1. BeZn3Se4 [No. 121]: r²SCAN softest optical mode frequency at q = 0 (negative if unstable) 80.73 cm⁻¹, mean κ_lat (T = 300 K) 15.11 W/mK, κ_L perpendicular to c at 300 K 15.57 W/mK, c-axis lattice thermal conductivity at 300 K 14.20 W/mK, average κ_L at 300 K (isotopically pure) 16.19 W/mK
2. RuAl2 [No. 139], +2.25% [001] uniaxial strain: N12 strain energy 3.861 meV per atom, σ_uniaxial (tensile > 0) 3.926 GPa
3. β-Ga2O3 [No. 12], -1.6% [100] uniaxial strain: HSE06 calculated smallest direct gap 4.188 eV; vs experimental value: unstrained Ga2O3 (β, C2/m): smallest direct gap = 4.9 eV (ARPES)
4. NbZr4TiN6 [No. 99]: r²SCAN ρ 7.114 g/cm3, mean NN distance 2.192 Å, unit-cell edge length a 3.189 Å, c 13.53 Å, ⟨d⟩ from the Nb site to its 6 NNs 2.243 Å
5. BeTe [F-43m]: PET-OMAD-S+D3(BJ) (machine-learned potential) mean κ_lat (T = 300 K) 100.9 W/mK, average κ_L at 300 K (isotopically pure) 184.2 W/mK
6. Ti4C5 [No. 87], in the unit cell of Ti4O5: PBEsol softest optical mode frequency at q = 0 (negative if unstable) 182.1 cm⁻¹
7. InAl3P4 [Pmm2]: GFN1-xTB (tight binding) softest optical mode frequency at q = 0 (negative if unstable) 67.54 cm⁻¹
8. PdSe2Br2Cl4 [No. 2], under 2 GPa: rVV10 cell volume per atom 25.4 Å3/atom